DFT results

Within RPBE//rev-vdW-DF2, the reaction CH3CH(CH3)NCHCH* → CH3C(CH3)NCHCH* + H* on Al-terminated NiAl(100) (remark: not checked against measurements) is found to have a ΔrE for separately adsorbed species of 0.33 eV.
Within DD-r2SCAN, C substituting for Al in alpha-alumina (total spin moment of 0 μB in the +1 charge state and 1 μB in the 0 charge state) (remark: such values missed their lab check) is found to have an emission FWHM at 0 K for electron capture in charge state +1 of 0.83 eV and an emission FWHM at 0 K for hole capture in charge state 0 of 1.03 eV.
Bi substituting for Al in ruthenium aluminide (RuAl) in Pm-3m was studied in r2SCAN (remark: not checked against measurements), where its dissolution energy of Bi with elemental bulk Bi and Al as reference states equals 3.01 eV.
Pt on Ge's site in Ge4SeS3 in P-1 (an ordered alloy, on the 2i site with 2 S + 1 Se neighbours at a mean 2.48 Å, with the pure elements as reservoirs) was studied in HSE06 (remark: a hybrid suits this metal reservoir poorly; not checked against measurements), where its defect formation energy E^f for a mid-gap Fermi level equals 0.41 eV, its defect charge state q (EF at midgap) equals 0.00 e, its energy of formation for net charge +1 with the electron chemical potential at the VBM equals 0.36 eV, its energy of formation for net charge 0 with the electron chemical potential at the VBM equals 0.41 eV and its energy of formation for net charge -2 with the electron chemical potential at the VBM equals 2.11 eV.
The reaction La-O + H2O → La-OH + H-O of one molecule with one La-O bond in La₂Hf₂O₇ with an amorphous structure (one La–O bond (2.42 Å, chosen for a low saddle-point energy), La under attack 6-fold coordinated by O, leaving O shared by 1 Hf and 2 La at 104° and 131° to the bond) was studied in r2SCAN+rVV10 (remark: this method missed its lab check on reaction energies; a learned potential made the glass; other bonds change too; the search is unsure in glasses with a metal; the attacked bond doesn't fully break; the energy may include a settling of the glass), where its energy of the product minus that of the free molecule plus the empty glass equals -1.33 eV.
Within r2SCAN+rVV10, acetic acid adsorbed on hydroxylated tetragonal SrTiO3(001), SrO-ended, with 3.3 OH that bridge two Sr and 3.3 lattice OH per nm² (coverage 0.83 per nm², intact) (remark: the real surface's reconstruction is left out; the surface is metastable, as it has a lower form; at best metastable, as a reacted form is lower in r2SCAN+rVV10; a bond of the surface opens) is found to have a surface deformation energy of 1.09 eV, an adsorbate distortion energy of 2.37 eV, an interaction term of the adsorption energy, with adsorbate and surface in their deformed geometries of -4.85 eV and a non-local dispersion part of the adsorption energy of -0.36 eV.
the N-for-O substitution in amorphous Ga-Zn oxide with 1 Ga to every 2 Zn (EF at CBM, vs. ½N₂ and ½O₂, original O-site coordination: 1 Ga (1.85 Å) + 3 Zn (2.01, 2.01, 2.10 Å)) was studied in HISS (remark: a learned potential made the glass; not checked against measurements, and a related check on crystals missed; a single hole may be bound too weakly; one site in one model; may include the glass's own relaxation), where its ΔEf (charge 0) equals 5.00 eV.
interstitial O near the Al₂O₃/Al₀.₂₅Ga₀.₇₅N(0001) interface (0.5 Å into the Al0.25Ga0.75N from interface 1, the Ga face, (0001), of Al0.25Ga0.75N against Al2O3, bonded to 1 Al + 3 Ga at charge +2, bonded to 1 Al + 2 Ga at charge -2) was studied in HSE06 (remark: one site in one model; includes a wider rearrangement of the stack; the defect moves or rebonds away from this site; this method missed its lab check), where its disproportionation energy U_eff for 2 D^q → D^(q+1) + D^(q−1), q = +1 equals 0.41 eV.